First-principles data

Sn₃SiGe₅C₉ (space group No. 157), (0001) biaxial strain, ε = -2% by HSE06@PBE -> calculated VBM–CBM gap 1.81 eV
Li₄Br₃Cl (space group No. 221) by GGA-PBEsol -> conduction-band effective mass 0.37 m_e
Ti2PdPt (space group Pmm2) by MACE-MPA-0 (machine-learned potential) -> formation enthalpy -0.75 eV per atom
rock-salt TiN (space group Fm-3m), +0.75% uniaxial strain along [111] by GGA-PBEsol (remark: without LO-TO splitting) -> highest phonon wavenumber at q = 0 (without LO–TO splitting) 533 cm^-1
strontium hafnium niobium oxide Sr₂HfNbO₆ (space group No. 123) by GGA-PBEsol -> DOS near EF (about ±0.2 eV) 0.214 states/eV per atom
InGa2PSb2 (space group I-4m2) by r²SCAN -> compression modulus 58 GPa
HfTi3O8 (space group C222), at 8 GPa by GGA-PBEsol -> volume per atom 11.6 Å3/atom
hafnium sulfide HfS₂, ultrathin sheet, uniaxial strain εyy = +0.75%, y in-plane and ⊥ shortest lattice vector by HSE -> electron affinity χ 4.89 eV
Cu₂SeTe (space group No. 187) by SCAN -> DOS near EF (about ±0.2 eV) 0.550 states/eV per atom, average Fermi velocity 6.326 10⁵ m/s
lacunar spinel Mo₄GaSe₈, (001) biaxial strain, ε = +1.6% by DFT-LDA (remark: doubtful: the smearing may have much effect on the result) -> maximum local spin moment 0.000 Bohr magnetons
titanium germanide TiGe (space group No. 216), constrained to the SnGe lattice by MACE-MPA-0 (machine-learned potential) -> compression modulus 30 GPa
barium titanium oxide Ba₃Ti₂O₇ (space group No. 42), (001) biaxial strain, ε = -1% by GGA-PBEsol -> cell length a 5.590 Å, b 20.87 Å, c 5.683 Å, density ρ 6.208 g/cm^3, mean NN distance 2.120 Å, shortest bond length from Ti to its first coordination sphere 1.910 Å
niobium platinum telluride NbPtTe₄ (space group No. 10) by LAK (remark: doubtful: it includes the strain energy of another functional's geometry) -> formation enthalpy -0.21 eV per atom
molybdenum boride MoB₄ (space group No. 71) by PET-OMat-S (machine-learned potential) -> compression modulus 248 GPa
CdHgSSe (space group No. 156) by rSCAN -> volume per atom 27.5 Å3/atom
hafnium zirconium nitride HfZr₄N₅ (space group No. 87), (100) biaxial strain, ε = +2.4% by revPBE -> volume per atom 12.7 Å3/atom
Hf₂GeSiO₈ (space group No. 82), (110) biaxial strain, ε = -1.5% by MACE-MPA-0 (machine-learned potential) -> ΔE vs. the undeformed cell 5.431 meV atom⁻¹, mean in-plane normal stress in the tension-positive convention -5.730 GPa
cobalt nickel telluride CoNiTe₂ (space group No. 164), at a pressure of 10 GPa by GGA-PBE -> cell length a 3.876 Å, c 5.142 Å, density ρ 9.255 g/cm^3, mean NN distance 2.560 Å, shortest bond length from Ni to its first coordination sphere 2.571 Å, maximum first-shell bond length around nickel 2.606 Å
NbWO5 (space group Amm2) by GGA-PBE (remark: doubtful: it includes the strain energy of another functional's geometry) -> formation enthalpy -2.33 eV per atom
Sr₃Mn₂O₅F₂ (space group No. 139) by PBE+U -> net magnetic moment μ 0.00 μ_B/atom
Ti-W-Al compound TiWAl₆ (space group No. 123), (001) biaxial strain, ε = -2.4% by r²SCAN -> volume per atom 14.6 Å3/atom
Hf₃ZrCP₃ (space group No. 38) by GGA-PBE -> formation enthalpy -1.15 eV per atom
hafnium silicide HfSi (space group No. 194) by SCAN (remark: doubtful) -> DOS near EF (about ±0.2 eV) 0.257 states/eV per atom, average Fermi velocity 5.262 10⁵ m/s
BaFCl (space group No. 216) by DFT-LDA -> cell length a 6.739 Å, density ρ 4.161 g/cm^3, mean NN distance 2.918 Å, shortest bond length from Ba to its first coordination sphere 2.918 Å, maximum first-shell bond length around barium 2.918 Å; vs expt.: BaFCl (phase not stated): density 4.51 g/cm³ (291 K, tetragonal)